First-principles data

crystal  system  functional  remark  result
a-SiO2 with an OH site density of 4.1 sites/nm²  reaction O-H* + Ru(tmm)(CO)3 → O-Ru(CO)3(tmm·H)* (Ru(tmm)(CO)3 = tricarbonyl(trimethylenemethane)ruthenium) at a full inhibitor layer of trimethoxy(propyl)silane (bound by Si(nPr)(OMe)3 + H* → SiC5H13O2* + CH4O; 2.8 per nm²), in-plane cell area 1.45 nm²  optB88-vdW//r2SCAN+rVV10  not checked against measurements; from a constrained structure, not a true saddle; one patch of a glass that a learned potential made; the slab has a lower form; the true top may be higher  transition-state level, with the zero of energy at the separated reactants 1.62 eV; activation barrier from the adsorbed state 2.23 eV; inhibitor-induced shift in transition-state energy (inhibited minus uninhibited surface, each at its best site) 1.72 eV
clean Ru(0001) surface  reaction RuO4 → RuO3* + O* at a full inhibitor layer of 3-hexyne (bound by hexyne → C6H9* + ½ H2; 3.2 per nm²), in-plane cell area 1.57 nm²  rev-vdW-DF2//r2SCAN+rVV10  not checked against measurements; from a constrained structure, not a true saddle; its electronic state is in doubt; the top may be a constrained point on the way into the layer  transition-state level, with the zero of energy at the separated reactants -0.58 eV; inhibitor-induced shift in transition-state energy (inhibited minus uninhibited surface, each at its best site) 3.96 eV
amorphous Si3N4 with 4.3 NH2 and 4.3 NH per nm²  reaction N-H* + MoO2Cl2 → N-MoO2Cl* + HCl at a full inhibitor layer of 2,2,6,6-tetramethyl-3,5-heptanedione (enol) (bound by Hthd + NH2* → C11H19O2* + NH3; 1.7 per nm²), less one molecule per cell,, 1.16 nm² cell  optB88-vdW//r2SCAN+rVV10  not checked against measurements; its edge-sharing tetrahedra may be unusually reactive; one patch of a glass that a learned potential made; the reference layer relaxed to a lower form; the slab has a lower form  transition-state level, with the zero of energy at the separated reactants -0.14 eV; activation barrier from the adsorbed state 1.05 eV; ΔE_rxn (separated reactants → adsorbed products) -0.50 eV; energy of the separated products relative to the separated reactants -0.06 eV
a-HfO2 with an OH site density of 6.7 sites/nm²  reaction O-[C3H9Si]* + Hf(NEtMe)4 → O-Hf(NEtMe)3* + [C3H9Si]NEtMe (Hf(NEtMe)4 = tetrakis(ethylmethylamido)hafnium) at a full inhibitor layer of (dimethylamino)trimethylsilane (bound by SiMe3(NMe2) + H* → SiC3H9* + C2H7N; 2.5 per nm²), in-plane cell area 1.19 nm²  rev-vdW-DF2//r2SCAN+rVV10  not checked against measurements; one patch of a glass that a learned potential made  transition-state level, with the zero of energy at the separated reactants 2.44 eV; activation barrier from the adsorbed state 3.25 eV; ΔE_rxn (separated reactants → adsorbed products) 0.48 eV; energy of the separated products relative to the separated reactants -0.36 eV
clean W(110) surface  reaction Mo(cht)(CO)3 → C10H7MoO3* + H* (by C-H scission; Mo(cht)(CO)3 = tricarbonyl(cycloheptatriene)molybdenum) at a full inhibitor layer of acetic acid (bound by AcOH → C2H3O2* + ½ H2; 7.4 per nm²), less one molecule per cell,, in-plane cell area 1.48 nm²  optB88-vdW//r2SCAN+rVV10  not checked against measurements; a lower path may exist  transition-state level, with the zero of energy at the separated reactants 2.63 eV; activation barrier from the adsorbed state 3.28 eV; inhibitor-induced shift in transition-state energy (inhibited minus uninhibited surface, each at its best site) 7.35 eV